Calculated properties

Task: estimate the rev-vdW-DF2 result for the reaction MoH2Cp2(g) + 3 SiH3Cl(g) → MoSi2(s) + cyclo[CH(SiCl3)CHCHCHCH](g) + CpH(g) + 5 H2(g) (remark: this method missed its lab check, putting depositions too far uphill).
Answer: ΔE_elec of reaction -1.90 eV, ΔG_rxn (200 °C, each gas at 1 bar) -3.52 eV, ΔG_rxn (300 °C, each gas at 1 bar) -3.83 eV and ΔG_rxn (400 °C, each gas at 1 bar) -4.15 eV

Q: What does rev-vdW-DF2 give for the reaction 5 TiCpCl3(g) + 31/2 Si2H6(g) → Ti5Si3(s) + 5 cyclo[CH(SiH3)CHCHCHCH](g) + 15/2 SiCl2(g) + 8 H2(g) + 31/2 SiH4(g) (remark: this method missed its lab check, putting depositions too far uphill)?
A: The ΔE_elec of reaction is 14.23 eV, the ΔG_rxn (200 °C, each gas at 1 bar) is 4.41 eV, the ΔG_rxn (300 °C, each gas at 1 bar) is 2.59 eV and the ΔG_rxn (400 °C, each gas at 1 bar) is 0.81 eV.

Q: What does r2SCAN+rVV10//rev-vdW-DF2 give for the reaction 9 Cu(acac)2(g) + 22 Al(CH3)3(g) → Cu9Al4(s) + 18 Al(acac)(CH3)2(g) + 30 CH3(g) (acac: acetylacetonate) (remark: this method missed its lab check, putting depositions too far uphill)?
A: The ΔE_elec of reaction is -1.58 eV, the ΔG_rxn (200 °C, each gas at 1 bar) is -12.81 eV, the ΔG_rxn (300 °C, each gas at 1 bar) is -14.72 eV and the ΔG_rxn (400 °C, each gas at 1 bar) is -16.62 eV.

Task: estimate the RPBE//rev-vdW-DF2 result for the reaction 5 Mo(CO)6(g) + 3/2 Si2Cl6(g) + 9/2 H2(g) → Mo5Si3(s) + 30 CO(g) + 9 HCl(g) (remark: this method missed its lab check, putting depositions too far uphill).
Answer: ΔE_elec of reaction 25.67 eV, ΔG_rxn (200 °C, each gas at 1 bar) 4.72 eV, ΔG_rxn (300 °C, each gas at 1 bar) 0.70 eV and ΔG_rxn (400 °C, each gas at 1 bar) -3.25 eV